Simulation summary

Cd$_{3}$ZnTe$_{4}$(110) surface (Pmc2$_{1}$, orthorhombic), 8.6-Å-thick slab
functional: DFT-PBEsol
electron affinity: 3.79 eV

Ti$_{3}$MoCu$_{2}$(101) surface (P4/mmm, tetragonal), 11.8-Å-thick slab
functional: PET-OMAD-S (machine-learned potential)
surface energy: 2.31 J/m²

K2HfH6 (P-62m), (10-10) surface, 21.7 Å film
functional: DFT-PBEsol
calculated band gap: 3.30 eV

In$_{3}$NPSb (Cm, monoclinic), neutral In vacancy (site 5 of 6), cell size N$_{atoms}$ = 36
functional: DFT (r2SCAN)
remark: doubtful: the result may have an error that comes from the set-up or the analysis
mean outward shift of the defect site's first shell of neighbours: 0.501 Å

Sr2PdIn2, (001) film, about 11 Å thick (on the ordered crystal's own axes), with Al for the outermost In
functional: hybrid DFT (HSE06)
calculated band gap: 0.00 eV

Y2LuAlO6 (R-3), neutral Y vacancy, 30-atom cell, from the pure elements
functional: DFT (r2SCAN)
defect formation energy: 12.78 eV

V$_{2}$Se (P4/nmm, tetragonal), sheet, 2 ML
functional: rVV10
cleavage energy: 0.57 J/m²

Si$_{2}$GeSn (Ama2, orthorhombic)
functional: PET-OMAD-S (machine-learned potential)
volume: 23.9 Å³ per atom

MnFePtAl$_{3}$ (I4/mmm, tetragonal)
functional: BEEF-vdW
net moment: 0.30 μB per atom

TiCo$_{4}$Au (F-43m, cubic), Cu substituting for Au, 1/4 substitution
functional: DFT-PBEsol
substitution energy: 0.40 eV

RuN2 (Pnnm), Li substituting for Ru, 1 in 8
functional: DFT (r2SCAN)
density of states within about 0.4 eV of the Fermi level: 0.400 states/eV per atom

In$_{3}$Se$_{2}$S$_{2}$(010) surface (C2/m, monoclinic), 3.9-Å-thick slab
functional: TASK
density of states within about 0.2 eV of the Fermi level: 0.698 states/eV per atom